tetragonal YCu4Zn2 intermetallic (#139), neutral Y antisite on the Cu site, supercell size: 28 atoms, reference: pure elements by PET-OMAD-S (machine-learned potential) → formation energy 1.52 eV
tetragonal copper manganese telluride (CuMnTe2) (#115), neutral Mn antisite on the Te site, 32 atoms/cell by optPBE-vdW → density of states within about 0.4 eV of the Fermi energy 0.493 states/eV per atom, spin polarisation of the electronic states near the Fermi level 49.80 %, total magnetization of the cell 39 μB, largest atomic spin magnetic moment 4.114 μB
monoclinic lead cadmium tin selenide (Pb2Cd2SnSe5) (#12), neutral Cd vacancy defect, supercell size: 30 atoms, reference: pure elements by LDA (remark: doubtful: it includes the strain energy of another functional's geometry) → formation energy 1.49 eV
monoclinic Fe3Co2Pt3Ni4 intermetallic (#6), neutral Ni vacancy defect (next to 2 Co, 4 Fe and 6 Ni), 24 atoms/cell by HSE06 → density of states within about 0.4 eV of the Fermi energy 0.299 states/eV per atom, spin polarisation of the electronic states near the Fermi level -29.22 %, total magnetization of the cell 36.04 μB, largest atomic spin magnetic moment 3.531 μB